AuRb3K2O2Te (Pmm2, No. 25)
functional: OFR2
remark: doubtful
m_e*: 0.98 m_e

YHBrI (P-3m1, No. 164), freestanding sheet, 1 layer thick
functional: r²SCAN+rVV10
m_e*: 2.39 m_e